Simulation summary

ordered Hf₀.₅Zr₀.₅O₂ (space group Pc), pair made of substitutional silicon on the hafnium site and substitutional magnesium on the hafnium site, polar orthorhombic phase, Hf and Zr in alternate (001) planes, charge -1, spin 1/2, about C1 symmetry, nucleus: Zr with 7 O at 2.10 to 2.22 Å, 2.15 Å from the atom with the most spin by HSE06 (remark: this charge is never the stable one; the sign means little, as η is near 1) → ⁹¹Zr quadrupole coupling constant C_Q -18.9 MHz, η_EFG 0.92
monoclinic zirconia, pair made of substitutional lanthanum on the zirconium site and substitutional chlorine on the oxygen site, charge -1, spin 1/2, on the O site with 3 Zr at a mean 2.09 Å, about C1 symmetry, nucleus: Zr with 6 O at 2.05 to 2.30 Å and 1 Cl at 2.49 Å, with the most spin by DD-PBE0 on HSE06 geometries (remark: not checked against measurements; the sign means little, as η is near 1) → ⁹¹Zr quadrupole coupling constant C_Q 37.8 MHz